Simulation summary

r2SCAN shifted to the HSE06 gap predicts that orthorhombic CaLuO(BO3) (Pnma, No. 62) has a refractive index at 589 nm (along a) of 1.78, a refractive index at 589 nm (along b) of 1.76 and a refractive index at 589 nm (along c) of 1.79.

r2SCAN meta-GGA gives rhombohedral Sc4CoRhCu2 (R-3m, No. 166) a bulk modulus of 106 GPa.

r2SCAN+rVV10 gives orthorhombic ordered LaTe0.75S0.25 (Cmmm, No. 65) an energy of formation of -2.0 eV per atom.

r2SCAN with spin–orbit coupling predicts that monoclinic Ba3As2S7 (C2/c, No. 15) has a valence spin splitting of 0.00 meV, a valence spin splitting coefficient α of 0.00 eV Å, a conduction spin splitting of 0.00 meV and a conduction spin splitting coefficient α of 0.00 eV Å.

r2SCAN+rVV10 predicts that trigonal RhBr3 (P-31c, No. 163) has an electron density of states mass of 12 m_e, an effective density of conduction states at 300 K of 9.9e+20 per cm³, a distance to the next conduction band of 0.00 eV, a hole mass of 2.0 m_e, a hole density of states mass of 4.6 m_e and an effective density of valence states at 300 K of 2.5e+20 per cm³.

r2SCAN meta-GGA predicts that Gd4ON3 (Cmmm) has a net moment of 0.0 μB per atom.

r2SCAN meta-GGA gives monoclinic Ba2Rh2In (C2/c, No. 15) a field gradient Vzz (In) of -10.3 ×10²¹ V/m², a field gradient's asymmetry (In) of 0.68, a quadrupole coupling size (In) of 192 MHz and a highest NQR line (In) of 30.8 MHz.

r2SCAN meta-GGA predicts that orthorhombic ScCuGa2 (Cmcm, No. 63) has a states at the Fermi level of 0.43 per eV per atom.

r2SCAN meta-GGA gives rhombohedral Sc4Pt2Al (R-3m, No. 166) a resistivity times mean free path along worst axis of 28.4 ×10⁻¹⁶ Ω m².

r2SCAN meta-GGA gives CaAl2SiO6 (C2/c) an energy above hull of 74 meV/atom, a cohesive energy of 6.33 eV/atom and a density of 2.68 g/cm³. As measured, it has a density of 3.435 g/cm³ (diopside type, 298 K, X-ray).

r2SCAN meta-GGA gives tetragonal SrMgPt2Zn (I-4m2, No. 119) a colour CIELAB (L*) of 78, a colour CIELAB (a*) of -2, a colour CIELAB (b*) of 1 and a colour CIELAB (C*) of 3.

r2SCAN meta-GGA gives tetragonal Zr5Rh4Cu (P4/mmm, No. 123) an interband ε2 (3 eV) of 9.4 and an interband ε2 (5 eV) of 12.

r2SCAN+U predicts that trigonal BaMo(PO4)2 (P-3, No. 147) has a mean electron mass of 9.30 electron masses.

r2SCAN meta-GGA gives Ba8In2Ga (C2/m) an electrons per atom (filled shells, Ba 5p) of 6.0, a band centre from the Fermi level (filled shells, Ba 5p) of -14.47 eV, an electrons per atom (filled shells, In 5s) of 1.7, a band centre from the Fermi level (filled shells, In 5s) of -4.82 eV, an electrons per atom (filled shells, In 5p) of 3.6 and a band centre from the Fermi level (filled shells, In 5p) of -0.76 eV.

r2SCAN+rVV10 predicts that monoclinic La2CuTe4 (P2_1/m, No. 11) has a resistivity times mean free path along worst axis of 471 ×10⁻¹⁶ Ω m².

r2SCAN+rVV10 predicts that triclinic C18H18Eu2N2O22 (P-1, No. 2) has a gap slope with pressure of 29.1 meV/GPa, a calculated gap slope with log volume of -0.60 eV, a calculated least direct gap slope with log volume of -0.59 eV, a log moment slope with log volume of 0.06 and a hydrostatic bulk modulus of 20.7 GPa.

r2SCAN+rVV10 gives monoclinic CsRb2InI4 (P2/m, No. 10) a hole mass (along a) of 2.8 m_e, a hole mass (along b) of 4.0 m_e and a hole mass (normal to the ab plane) of 8.9 m_e.

r2SCAN meta-GGA predicts that Sc2(SO4)3 (R-3c) has a hole mass (in the ab plane) of 2.9 m_e and a hole mass (along c) of 7.4 m_e.

r2SCAN+rVV10 gives orthorhombic C8H7ClO (P2_12_12_1, No. 19) an energy above hull of 198 meV/atom, a cohesive energy of 5.00 eV/atom and a density of 1.49 g/cm³.

r2SCAN meta-GGA gives orthorhombic YAg5Zn2 (Immm, No. 71) a nearest neighbours (Ag–Zn) of 2.56 Å and a nearest neighbours (Y–Zn) of 3.05 Å.

r2SCAN meta-GGA predicts that ZrTa4Mn5 (P4/mmm) has a states at Fermi level with spin-orbit coupling of 0.36 per eV per atom and a cohesive energy with spin-orbit coupling of 5.26 eV/atom.

r2SCAN meta-GGA predicts that Heusler LiPd2Ge has a volume of 14 Å³ per atom.

r2SCAN meta-GGA predicts that orthorhombic TlCu2NbS4 (Ama2, No. 40) has an electron mass (along a) of 0.99 m_e, an electron mass (along b) of 1.4 m_e and an electron mass (along c) of 2.3 m_e.

r2SCAN meta-GGA gives orthorhombic La5Ge2C2 (Pbam, No. 55) an absorption of a small sphere in water (400 to 700 nm) of 16 μm²/μm³ and an absorption of a small sphere in water (700 to 1350 nm) of 4.9 μm²/μm³.

r2SCAN meta-GGA predicts that ScRhIn2 (I4/mmm) has a reflectance (450 nm) of 58 %, a reflectance (550 nm) of 62 %, a reflectance (633 nm) of 65 % and a reflectance (650 nm) of 65 %.

HSE06 hybrid DFT gives orthorhombic KNiRhF6 (Imma, No. 74) a calculated least direct gap of 3.67 eV.

r2SCAN meta-GGA predicts that trigonal Y2RhGa6 (P-3m1, No. 164) has an absorption of a small sphere in water (400 to 700 nm) of 13 μm²/μm³ and an absorption of a small sphere in water (700 to 1350 nm) of 4.7 μm²/μm³.

r2SCAN meta-GGA gives tetragonal ScMg4In5 (P4/mmm, No. 123) a bulk modulus of 52 GPa.

HSE06 hybrid DFT predicts that orthorhombic BiNiSe (Pmn2_1, No. 31) has a calculated band gap of 0.0 eV.

r2SCAN with spin–orbit coupling gives RbYTe4 (P4/nbm) a valence spin splitting of 0.00 meV, a valence spin splitting coefficient α of 0.00 eV Å, a conduction spin splitting of 0.00 meV and a conduction spin splitting coefficient α of 0.00 eV Å.

r2SCAN+rVV10 predicts that monoclinic Pb3SnCl8 (C2, No. 5) has an energy of formation of -1.4 eV per atom.

r2SCAN meta-GGA predicts that alpha-Tm2Si2O7 (remark: 4f levels left out) has a calculated least direct gap of 5.58 eV.